Computed values

When the LiSbS(100) surface [#11] (8.8 Å film) is calculated with DFT (LDA), the ionisation energy is 4.9 eV.

When the (100) surface of Ag2Al2SSe3 [C2] (5.4 Å film) is calculated with DFT-PBEsol, the ionisation energy is 6.1 eV.

We ran MS-B86bl on the (001) surface of K4InBr5 [I4/m] (13.1 Å film) and found that its ionisation energy is 5.0 eV.

We ran DFT-PBEsol on P substituting for S (PS) in a sheet of MoSSe (1 in 12) (remark: doubtful) and found that its ionisation energy is 5.9 eV.

When a (100) film of Sr$_{2}$ZnPAs (about 14 Å thick (on the ordered crystal's own axes), with N for the outermost P) is calculated with DFT-r2SCAN, the ionisation energy is 2.7 eV.

We ran TPSS on the Al$_{3}$PAs$_{2}$(100) surface [#36] (11.9 Å film) and found that its ionisation energy is 5.6 eV.

When the NbCoGe(110) surface [#216] (10.0 Å film) is calculated with DFT-HSE06, the ionisation energy is 4.4 eV.

We ran r2SCAN+D3(BJ)-ATM on the In$_{2}$Ga$_{2}$N$_{3}$As(11$\bar{2}$0) surface [#160] (5.3 Å film) and found that its ionisation energy is 5.1 eV.

We ran DFT-HSE06 on In substituting for Al (InAl) in a sheet of MgAl$_{2}$Se$_{4}$ (1 in 8) and found that its ionisation energy is 5.6 eV.

When the (110) surface of BaZnO2 [Pna21] (9.6 Å film) is calculated with DFT-r2SCAN, the ionisation energy is 2.8 eV.

We ran HSE12 on the CoAsO$_{4}$(110) surface [#74] (8.0 Å film) and found that its ionisation energy is 8.3 eV.

When the CuBO$_{2}$(110) surface [#122] (12.2 Å film) is calculated with DFT (LDA), the ionisation energy is 5.0 eV.